One Ar atom in phosphosilicate glass with one P to eight Si (modelled as Si32P4O74) (at one cell's lowest site, centred 3.26 Å from the nearest atom of the undisturbed glass, closest contact Ar to O 3.27 Å) was studied in r²SCAN+rVV10 (remark: not checked against measurements; the glass is a bond-switching model), where its incorporation energy relative to the isolated gas species (negative if bound) equals -0.30 eV and its zero-point correction to the dissolution energy equals 0.01 eV.
Within PBE0-D3(BJ) on r²SCAN+rVV10 geometries, one He atom in amorphous HfO2 (at one cell's lowest site, centred 2.35 Å from the nearest atom of the undisturbed glass, closest contact He to O 2.40 Å) (remark: not checked against measurements; a learned potential made the glass) is found to have an incorporation energy relative to the isolated gas species (negative if bound) of 0.20 eV.
One Kr atom in amorphous SiBCN with 8% H (modelled as Si28B24N54C8H10) (at one cell's lowest site, centred 3.1 Å from the nearest atom of the undisturbed glass, closest contact Kr to H 3.17 Å) was studied in r²SCAN+rVV10 (remark: not checked against measurements; the glass is a bond-switching model; bonds of the glass change; counted from a lower form of the glass), where its incorporation energy relative to the isolated gas species (negative if bound) equals -0.29 eV and its zero-point correction to the dissolution energy equals 0.01 eV.
Within r²SCAN+rVV10 on rescaled r²SCAN geometries, the V_Ti–O complex in orthorhombic TiSi₂ (#70) (O coordination: 2 Si, incl. E_f(V_Ti) vs. elemental Ti, O source: H₂O, H₂ released) (remark: not checked against measurements) is found to have a solution energy E_sol excluding zero-point energy of 3.99 eV and a zero-point-corrected dissolution energy (zero-point term from r²SCAN) of 3.76 eV.